DFT results

compound & symmetry & method & C44 [GPa] & C55 [GPa] & C66 [GPa] & C15 [GPa] & C25 [GPa] & C35 [GPa] \\
\hline
Hg2AsF6 & C2/m & r²SCAN+rVV10 & 12.5 & 1.7 & 4.5 & 2.8 & 0.6 & 0.7 \\